DFT results

| crystal | symmetry | case | functional | remark | net spin moment [μB/atom] |
|---|---|---|---|---|---|
| HoSe | I4/mmm | +3% uniaxial strain along [100], other dimensions held | DFT (LDA) | - | 0.00 |
| Zr2CoAu3 | P4mm | - | mBEEF | - | 0.12 |
| intermetallic CrAg5 | Cmmm | all spins aligned parallel | MS-B86bl | - | 0.74 |
| intermetallic CrAl5 | P-62m | - | HSEsol | - | 0.45 |
| intermetallic TaNb2Co8Al | R3m | +1% [0001] uniaxial strain | DFT-PBEsol | doubtful | 0.00 |
| intermetallic LaCo2Ga | P63/mmc | - | DFT-PBEsol | - | 0.19 |
| intermetallic TaMnNi6 | P4/mmm | - | DFT-HSE06 | - | 0.67 |
| Cs3NiO2 | P42/mnm | - | DFT-PBEsol | - | 0.17 |
| intermetallic NbRuCoGa | F-43m | at the lattice parameters of NbRuCoAl | DFT-PBEsol | - | 0.25 |
| intermetallic Mn2PtPdNi2 | P4/mmm | at 2 GPa | MGGAC | - | 1.67 |
| intermetallic RuFe3Ga4 | P4/mmm | - | DFT-HSE06 | doubtful: it relaxed to a cell whose proportions differ from the given one's by over 8% | 1.05 |
| intermetallic CoNi4Cu3 | P2/m | - | DFT-PBEsol | - | 0.41 |
| chromium tin oxide CrSnO2 | P63/mmc | ++−− spin pattern | AM05 | - | 0.00 |
| intermetallic Fe5Co2Ni | R3m | - | DFT-r2SCAN | - | 2.32 |
| intermetallic Mn4Fe3Ni | Fmmm | - | TM | - | 1.57 |
| intermetallic MnCo2PtNi4 | P4/mmm | - | vdW-DF2 | - | 1.09 |
| barium cobalt fluoride BaCoF6 | R-3m | - | PBEsol+SOC | - | 0.12 |
| EuOI | P4/nmm | - | HSE06+D3(BJ) | - | 2.00 |
| intermetallic Nb2Mn2FeAl | Cmcm | - | DFT-HSE06 | - | 0.91 |
| C10H8Cl2CuI2N2 | P-1 | +0.5% [100] uniaxial strain | HSEsol | - | 0.04 |
| C4H12CuN2O4 | P21/c | at 0.5 GPa | DFT-r2SCAN | - | 0.04 |
| rubidium nickel oxide Rb3NiO2 | P42/mnm | AFM stacking of FM (001) layers | DFT-r2SCAN | - | 0.00 |
| MnIrPt6 | I4/mmm | - | MS0 | - | 0.00 |
| intermetallic CoPd2Ni9 | I4/mmm | ordering with I4/mmm symmetry, 67% of pairs unlike | BEEF-vdW | - | 0.68 |